Computed values

With HSE06@PBE, we obtain for Cs2NaInF6 double perovskite a calculated smallest direct gap of 7.484 eV.
Calculations on HfSiO4 (space group #36) with r2SCAN0 yield a calculated smallest direct gap of 7.397 eV.
With DFT-PBEsol, we obtain for B2 LiF (external pressure of 6 GPa) a calculated smallest direct gap of 9.145 eV. When LiF (Fm-3m) at ambient pressure is measured, the band gap is 13.7 eV (single crystal, direct).
With PBE+D3, we obtain for CaMgPBr (space group #160) a calculated smallest direct gap of 2.149 eV.
With DFT-HSE06, we obtain for ordered TiSi0.5Ge0.5O4 (space group #71) a calculated smallest direct gap of 2.801 eV.
With HSE06@PBE, we obtain for BaH2GeO4 (space group I-42d) (at 6 GPa) a calculated smallest direct gap of 6.546 eV.
With GW (G0W0 from PBE), we obtain for ZrO2 (space group P42/nmc) a calculated smallest direct gap of 5.580 eV. Measurements on ZrO2 (tetragonal, P42/nmc) find a smallest direct gap of 5.87 eV (film, nanostructure, 5 nm layers in Al2O3 nanolaminate, Al2O3 absorption subtracted, optical transmission and reflection).
Calculations on NaInTe2 (space group #140) (external pressure of 0.5 GPa) with PBEsol+D3(BJ) yield a calculated smallest direct gap of 0.733 eV.